{"formula": "Ru2VZn", "sg": "#225", "xc": "r2SCAN meta-GGA", "bulk modulus K [GPa]": 249}
{"formula": "AgNaSiTe4Zn", "sg": "#82", "xc": "DFT (PBEsol)", "bulk modulus K [GPa]": 37}
{"formula": "Fe7Ni", "sg": "#139", "xc": "DFT (PBEsol)", "bulk modulus K [GPa]": 167}
{"formula": "CsKO4Os", "sg": "#82", "xc": "r2SCAN meta-GGA", "bulk modulus K [GPa]": 16}
{"formula": "AgHfZn2", "sg": "#225", "xc": "N12", "bulk modulus K [GPa]": 112}
{"formula": "Zr4V4SiGe3", "sg": "Pm", "xc": "r2SCAN meta-GGA", "bulk modulus K [GPa]": 159}
{"formula": "CaCuPd", "sg": "#74", "xc": "SevenNet-0 (machine-learned potential)", "bulk modulus K [GPa]": 84}
{"formula": "As2Cs2CuKRb2", "sg": "#166", "xc": "MACE-MPA-0 (machine-learned potential)", "bulk modulus K [GPa]": 13}